Simulation summary

amorphous SiO2 with 4.1 OH per nm², reaction O-H* + Hf(MeCp)2Me(OMe) → O-Hf(MeCp)2Me* + MeOH (Hf(MeCp)2Me(OMe) = methoxo(methyl)bis(methylcyclopentadienyl)hafnium) at a full inhibitor layer of butylphosphonic acid (bound by BuPO3H2 + OH* → PC4H10O3* + H2O; 3.4 per nm²), 1.45 nm² cell, gas at 10 Pa | transition-state theory on r²SCAN+rVV10 (remark: not checked against measurements; a higher saddle may lie on the way; a spectator ligand has slipped on or left its metal; an unconfirmed saddle; one patch of a glass that a learned potential made; the separated products may be too high; the slab has a lower form; with estimated vibrations) | lg(r_net / s⁻¹) per site, competing pathways excluded, T = 150 °C -34.4 | lg(r_net / s⁻¹) per site, competing pathways excluded, T = 250 °C -28.7 | lg(r_net / s⁻¹) per site, competing pathways excluded, T = 350 °C -24.9
amorphous In-Ga-O with In:Ga = 1:1, O atom (neighbours Ga at 1.84 Å (which has 4 O), Ga at 1.85 Å (4 O), In at 2.10 Å (6 O)), defect-free quenched configuration #4, spectral broadening 1 eV, measured ZnO peak used as the energy calibration standard | r²SCAN with a full core hole (remark: not checked against measurements; a learned potential made the glass) | O K-edge σ_abs at peak 1 of 3 0.86 Mb | X-ray absorption cross-section σ at the 2nd of 3 O K-edge peaks 0.98 Mb | peak absorption cross section σ_peak at the oxygen K edge (3rd peak out of 3) 0.40 Mb
Cl atom transfer from adsorbed AlH3Cl to the Al-terminated Al3Ta(110) surface, leaving AlH3* | r²SCAN+rVV10//rev-vdW-DF2 (remark: this method puts whole depositions too far uphill) | reaction energy with each species adsorbed separately -0.01 eV
clean amorphous Al2O3 surface, Cl atom (bonded to Al of the surface) of reacted TiCl4 (split into Cl3Ti (on Al and O) and Cl (on Al)), areal coverage of 0.90 per square nanometer | PBEsol ΔSCF on r²SCAN+rVV10 geometries (remark: its lab check passed, but had no case like this; one small patch, and a learned potential made the glass; other products may be lower) | Cl 2p3/2 BE (vs. E_vac of the adsorbate-free surface, one-point calibration to experiment) 204.28 eV
bare W(110), reaction Mo(C6H6)2 → C12H11Mo* + H* (by C-H scission), 1.13 nm² cell, gas at 10 Pa | transition-state theory on rev-vdW-DF2//r²SCAN+rVV10 (remark: this method missed its lab check on sticking probabilities; crowded by its periodic images; the adsorbed molecule has a nearly broken bond) | Arrhenius activation energy of the reaction from the adsorbed state at 250 °C 1.25 eV | base-10 logarithm of the unimolecular rate constant from the adsorbed state in s⁻¹ at 250 °C 2.7
HfZrO4 (space group Pc), vacancy of Zr, polar orthorhombic phase, Hf and Zr in alternate (001) planes, charge -1, spin 1/2, about C1 symmetry, nucleus: O with 1 O at 1.32 Å, 1 Zr at 2.29 Å and 1 Hf at 2.38 Å, 1.32 Å from the atom with the most spin | PBEsol on HSE06 geometries (remark: the state is in doubt) | isotropic ¹⁷O HFCC -23.2 MHz | ¹⁷O anisotropic hfi parameter (A∥ − a)/2 -58.1 MHz | CQ(¹⁷O) -13.3 MHz | atomic spin population (Voronoi partitioning) 0.341 electrons
the reaction AlH(Me-amd)* → Al(Me-amd)* + H* on Ir(111), Me-amd: N,N'-dimethylacetamidinate | harmonic transition-state theory on RPBE//rev-vdW-DF2 (remark: a bond is so stretched that an adsorbate may be little more than its pieces) | log10(k1/s⁻¹), forward step, T = 200 °C 11.9 | log10(k1/s⁻¹), forward step, T = 300 °C 12.2 | log10(k1/s⁻¹), forward step, T = 400 °C 12.4
F-covered Mo(110) (0.9 F atoms per nm² on the terrace), etch step *MoF3 + *F → MoF4(g) (the Mo is an adatom, and takes F from the terrace), periodic surface cell, 1.12 nm² in area | RPBE//r²SCAN+rVV10 (remark: not checked against measurements; a structure isn't fully relaxed; the path was followed in a higher electronic state) | activation energy 0.32 eV | reverse barrier height referenced to the adsorbed products 0.26 eV